compound  symmetry  case  functional  remark  result
C-doped BP (F-43m, 3.12% of B sites substituted, 1.3×10²¹ cm⁻³)  -  neutral dopants in a periodic supercell, undoped r2SCAN lattice parameters, without SOC  DFT (r2SCAN)  not checked against measurements  free-electron density normalized to the dopant density (n/N_dop) 1
Ar at the Σ3 (111)[1-10] symmetric tilt grain boundary of bcc Mo  -  replacing Mo at the most open boundary site, coverage of one solute atom per 0.69 nm²  DFT (r2SCAN)  this method missed its lab check  segregation energy relative to a substitutional site in bulk Mo (negative = favorable segregation) -1.76 eV
ZrBr4* + H* → ZrBr3* + HBr* on Al-terminated D0₂₃-ZrAl3(110)  -  -  harmonic transition-state theory on rev-vdW-DF2  this method missed its lab check on barriers; the path's real top is probably higher; only an estimate, as no saddle converged  log10 of the forward rate coefficient in s⁻¹ per surface site at 200 °C, for unit coverages of the reactants -9.6; log10 of the forward rate coefficient in s⁻¹ per surface site at 300 °C, for unit coverages of the reactants -5.3; log10 of the forward rate coefficient in s⁻¹ per surface site at 400 °C, for unit coverages of the reactants -2.3; log10 of the reverse rate constant in s⁻¹ at 300 °C, per site at unit coverages 12.5
zinc-blende AlP  F-43m  interstitial H, charge -1, no free-carrier scattering, 1e20 defects/cm³  PBEsol (partly with r²SCAN force constants) + T-matrix and Boltzmann transport  the same calculation in r2SCAN missed its lab check on dopants that give free carriers; the defect's scattering is probably a little low; rough, as an atom is too loosely held to be harmonic  kL (T = 300 K, boundary scattering length 20 nm) 9.76 W/(m·K); kL (T = 300 K, boundary scattering length 100 nm) 19.5 W/(m·K); kL (T = 300 K, boundary scattering length 1000 nm) 30.4 W/(m·K)
gaseous Sb(vinyl)2  -  name: divinylantimony  binary-encounter-Bethe (BEB) theory on G0W0 levels//ωB97X-D3(BJ)  not checked against measurements  Maxwellian-averaged ionization rate coefficient at an electron temperature of 2 eV 9.9e-16 m³/s; Maxwellian-averaged ionization rate coefficient at an electron temperature of 3 eV 5.9e-15 m³/s; Maxwellian-averaged ionization rate coefficient at an electron temperature of 5 eV 3e-14 m³/s; Maxwellian-averaged ionization rate coefficient at an electron temperature of 10 eV 1.3e-13 m³/s
sp²-bonded amorphous BN  -  reaction B-N + H2S → B-SH + H-N of one molecule with one B-N bond, for one 1.41 Å B–N bond chosen for its low-energy transition state, attacked B coordinated by 3 N, leaving N by 3 B, B–N–B angles 112° and 123° to that bond  transition-state theory on r²SCAN+rVV10  not checked against measurements; the glass is a bond-switching model; other bonds change too; may be several orders of magnitude too high; the highest of 2 saddles; rough, as the saddle's unstable mode wasn't resolved; the attacked bond doesn't fully break; no tunnelling or back reaction  log10(k/s⁻¹) at 25 °C, with the molecule already next to the bond -3.0; log10 of the reaction rate per bond in s⁻¹ at 25 °C, in equilibrium with the gas at 1 bar -3.2
4H-silicon carbide  -  pair made of a vanadium-on-Si substitution and a Sc-on-Si substitution, lowest-energy structure taken separately for each charge  hybrid DFT (HSE06)  not checked against measurements  Ω_rel for q = +1 with EF at the valence-band maximum 10.8 Å^3; relaxation volume for q = +1, EF at the CBM 11.2 Å^3; dΔE_f/dε for (001) in-plane biaxial strain (positive in tension), q = +1, εF = 0 at the VBM -368 meV/%; dE_f/dε for uniaxial stress ∥ [100] (ε > 0 in tension, q = +1, EF = E_VBM, min. over orientations) -163 meV/%; maximum strain derivative of the defect formation energy over orientations, uniaxial tension along [100], charge state +1, Fermi level at the VBM -131 meV/%
dissociation of adsorbed CH3OH into adsorbed CH3 and adsorbed OH on Ir(111) bearing 1.9 acetylacetonate ligands per nm²  -  1.61 nm² cell, acac: acetylacetonate  harmonic transition-state theory on optB88-vdW//rev-vdW-DF2  the same calculation in rev-vdW-DF2 missed its lab check on clean surfaces' barriers; the barrier may be too high, as the path starts above the reactants' lowest state; only an estimate, as no saddle converged  log10 of the rate constant of the forward reaction in s⁻¹ at 200 °C -7.1; log10 of the rate constant of the forward reaction in s⁻¹ at 300 °C -3.4; log10 of the rate constant of the forward reaction in s⁻¹ at 400 °C -0.9; log10 of the reverse rate constant in s⁻¹ at 300 °C, per site at unit coverages -6.2; log10 of the unblocked reaction probability per gas-surface encounter at 300 °C (no blocking by the layer) -13.7
non-crystalline In-Zn oxide of metal composition In:Zn = 5:1  -  In atom (bonded to 6 O; 3.82 Å from the defect) (the lower in coupling of 2 such) at an O vacancy (charge 0; the missing O was bonded to 3 In; nearest metals In at 2.3 Å, In at 2.3 Å, In at 2.4 Å, In at 2.8 Å and In at 3.2 Å)  LAK on r²SCAN geometries  such values missed their lab check, which had only other elements; a learned potential made the glass  ¹¹⁵In quadrupole coupling C_Q (eQV_zz/h) -276 MHz
Ga-on-As substitution close to the Al2O3/In0.5Ga0.5As(001) interface, In0.5Ga0.5As cation-terminated  -  at a depth of 0.7 Å in In0.5Ga0.5As from interface 2 with Al2O3, bottom In0.5Ga0.5As(001) face with cation termination, site with bonds to 2 Ga and 2 In  TASK  one site in one model; a metastable level in HSE06; includes a wider rearrangement of the stack; not converged with the cell's size; its depth differs with its charge; the same calculation in HSE06 missed its lab check  defect transition level (0/-1) above EV of In0.5Ga0.5As 0.73 eV
defect complex of an oxygen vacancy and an added fluorine atom near the a-HfO2/a-Al2O3 heterointerface  -  0.9 Å deep in a-Al2O3, measured from interface 1  HISS  one site in one model; shallow levels aren't counted  charge state stable throughout the band gap of amorphous HfO2 1 e
amorphous HfO2 with 6.7 OH per nm²  -  band of the O-H stretch of OH bonded to two Hf (the lower in wavenumber of 2 such; one mode per cell) at the reacting site before the step O-H* + O-HfCl3* → (O)2HfCl2* + HCl (earlier: HfCl4 binds at O-H and loses Cl as HCl), 1.2 nm² cell  r²SCAN+rVV10  not checked against measurements; one small patch, and a learned potential made the glass  infrared intensity per cell for polarization perpendicular to the surface 12 km/mol
gaseous GeCl3(OSiH3)  -  name: trichloro(siloxy)germane  binary-encounter-Bethe (BEB) theory on G0W0 levels//ωB97X-D3(BJ)  not checked against measurements  Maxwellian-averaged ionization rate coefficient at an electron temperature of 2 eV 2.3e-16 m³/s; Maxwellian-averaged ionization rate coefficient at an electron temperature of 3 eV 2.6e-15 m³/s; Maxwellian-averaged ionization rate coefficient at an electron temperature of 5 eV 2.1e-14 m³/s; Maxwellian-averaged ionization rate coefficient at an electron temperature of 10 eV 1.2e-13 m³/s
amorphous multicomponent oxide with In, Ga and Zn cations in a mole ratio of 2:1:3  -  O atom (bonded to 3 In and 1 Ga; 2.89 Å from the defect) at interstitial H (charge -1; as H on metal; nearest metals Ga at 1.6 Å, In at 2.1 Å, In at 2.9 Å, Zn at 3.4 Å and Ga at 3.7 Å)  DFT (r2SCAN)  such values missed their lab check; a learned potential made the glass; usually not the lowest form at this charge; includes a lasting rearrangement of the glass  ¹⁷O QCC (C_Q) 3.41 MHz; asymmetry ηQ of the quadrupole coupling tensor 0.36
monoclinic gallium oxide  -  O self-interstitial, M_tot = 1 μ_B at q = +1, M_tot = 0 μ_B at q = 0  hybrid DFT (HSE06)  -  configuration coordinate displacement ΔQ for the +1/0 transition 3.29 amu^½ Å; ΔR_max between charge states +1 and 0 0.36 Å
beta-Si3N4 (0001) (clean surface)  -  Cl atom (bonded to Ta, and to Si of the surface; Cl-Ta 2.45 Å, Cl-surface Si 2.24 Å; one of 2 alike) of intact adsorbed TaCl5, surface concentration Γ = 0.67 nm⁻²  HSE06 ΔSCF on r²SCAN+rVV10 geometries  its lab check passed, but had no case like this; the surface is metastable, as it has a lower form; partly dissociated, with a bond stretched by over 18%  Cl 2p3/2 binding energy (referenced to the vacuum level of the adsorbate-free surface, calibrated to one measured line) 206.10 eV
the reaction SiH2Cl2* → SiHCl2* + H* on Ni/Si-terminated NiSi(111) precovered with 8.6 CO per nm²  -  1.16 nm² cell  harmonic transition-state theory on rev-vdW-DF2  this method missed its lab check on clean surfaces' barriers; the surface itself rearranges; the barrier may be too high, as the path starts above the reactants' lowest state  log10 of the rate constant of the forward reaction in s⁻¹ at 200 °C -2.5; log10 of the rate constant of the forward reaction in s⁻¹ at 300 °C 0.0; log10 of the rate constant of the forward reaction in s⁻¹ at 400 °C 1.7
gas-phase reaction ZrF4 + H2O2 → Zr(OOH)F3 + HF  -  -  collision-limit rate theory on PW6B95-D3(BJ)//ωB97X-D3(BJ)  the same calculation in ωB97M-V missed its lab check on rates; no saddle was found, and the real rate may be far lower  upper bound on log10 k_HPL at 100 °C (k in cm³/molecule/s) -13.4; upper bound on log10 k_HPL at 200 °C (k in cm³/molecule/s) -12.5; upper bound on log10 k_HPL at 300 °C (k in cm³/molecule/s) -11.9; upper bound on log10 k_HPL at 400 °C (k in cm³/molecule/s) -11.5
outward P diffusion at TiSi(210) (Si/Ti termination)  -  axes b < c < a, 1.0 P atoms/nm², from its most stable site up to 2.15 Å deep to that on the surface  BEEF-vdW on rescaled rev-vdW-DF2 geometries  not checked against measurements; metastable, as a structure with a displaced host atom lies over 1 eV lower; a lower route may have been missed; the saddle leads to a state with a displaced host atom; not the effective barrier, as the route passes a lower minimum that would trap the atom  transition-state energy relative to the initial state, excluding zero-point energy 0.17 eV
clean (111) surface of copper  -  O atom (in OH; bonded to H, and to 3 Cu of the surface) of reacted HNO3 (split into NO2 (on Cu) and OH (on Cu)), surface concentration Γ = 1.14 nm⁻²  r²SCAN ΔSCF on r²SCAN+rVV10 geometries  other products may be lower  O 1s binding energy (referenced to the Fermi level, calibrated to one measured line) 531.03 eV
gallium nitride (GaN)  -  pair made of an interstitial F atom and a Be-on-Ga substitution, charge -1, Cs symmetry, local vibrational mode: the highest of 7, shared by the defect's Be and F  DFT (r2SCAN)  -  fraction of the mode's kinetic energy localized on the defect's Be atom 0.52; fraction of the mode's kinetic energy localized on the defect's F atom 0.18; fractional contribution to the kinetic energy of the mode from one nitrogen atom located 2.07 Å from the defect fluorine 0.09; fractional contribution to the kinetic energy of the mode from one nitrogen atom located 1.79 Å from the defect beryllium 0.04; fractional contribution to the kinetic energy of the mode from one nitrogen atom located 1.80 Å from the defect beryllium 0.04; angle of the mode eigenvector to the crystallographic c axis at the defect's beryllium atom 27 degrees
non-crystalline Ga-Zn oxide of metal composition Ga:Zn = 2:1  -  O atom (bonded to 2 Ga and 1 Zn; 2.48 Å from the defect) at interstitial H (charge +1; as a hydroxyl; nearest metals Ga at 2.4 Å, Ga at 2.4 Å, Ga at 2.6 Å, Ga at 2.9 Å and Ga at 2.9 Å)  DFT (r2SCAN)  not checked against measurements; a learned potential made the glass; includes a lasting rearrangement of the glass; without the cell's charged background, about 0.2 eV higher per unit of positive charge; with the core hole its sign may differ  initial-state O 1s core-level binding energy shift relative to the O average in the defect-free film 0.03 eV; defect-induced initial-state shift in the O 1s binding energy of the same atom 0.07 eV
tantalum (Ta)  Im-3m  Cr on Ta's site at the 1/2⟨111⟩ 71° mixed dislocation, dislocation with b = 1/2⟨111⟩ lying along ⟨111⟩ in the (110) slip plane, defect–image distance 8.5 Å along the line  RPBE on PBEsol geometries  the same calculation in r2SCAN missed its lab check  defect–dislocation binding energy, positive for attraction 0.64 eV
α-quartz SiO2(10-10) with 7.6 vicinal silanols per 100 Å²  -  etch step (*O)3Si(OH) + HF(g) → (*O)2SiF(OH) + *OH (HF breaking the Si-O back bond), simulation cell of 1.31 nm²  r²SCAN+rVV10  charges from the smooth valence density  partial charge (Bader) on the reacting oxygen at the transition state -1.54 e; partial charge (Bader) on the reacting silicon at the transition state 3.24 e; partial charge (Bader) on the reacting fluorine at the transition state -0.83 e; partial charge (Bader) on the reacting hydrogen at the transition state 0.70 e